{"formula": "Ti2Mo8AlNi", "sg": "P-1", "case": "at 3 GPa", "xc": "r2SCAN", "D(E) averaged from about 0.4 eV below to about 0.4 eV above EF [states/eV per atom]": 0.909}
{"formula": "MnPd3Ag4", "sg": "Immm", "case": "FM state", "xc": "MS1", "D(E) averaged from about 0.4 eV below to about 0.4 eV above EF [states/eV per atom]": 0.322, "electron spin polarization in an energy window around EF [%]": -11.49, "max. atomic spin moment ms [Bohr magnetons]": 4.247}